PBEsol on HSE06 geometries gives interstitial Co (Co(i)) in 4H-SiC (space group No. 186) (4H polytype, charge 0, spin 1/2, about Cs symmetry, nucleus: C with 4 Si at 1.88 to 1.89 Å, 4.76 Å from the atom with the most spin, mean of 2 alike) (remark: this charge is never the stable one) an isotropic HFCC for ¹³C of 5.08 MHz, a b(¹³C) (where A∥ = a + 2b) of 1.76 MHz and a spin density integrated over the atom's Voronoi cell of 0.016 electrons.